DFT results

We ran HISS on a single oxygen vacancy near the interface between (100)-oriented orthorhombic Hf0.5Zr0.5O2 and the amorphous SiO2 beneath it (interface 2, 5.7 Å deep in orthorhombic Hf0.5Zr0.5O2, 2 bonds to Hf and 1 to Zr) (remark: one site in one model; a metastable level in HSE06; the same calculation in HSE06 missed its lab check) and found that its trap level E_t(0/-1) referenced to E_V of orthorhombic Hf0.5Zr0.5O2 is 5.82 eV and its trap level E_t(-1/-2) referenced to E_V of orthorhombic Hf0.5Zr0.5O2 is 5.73 eV.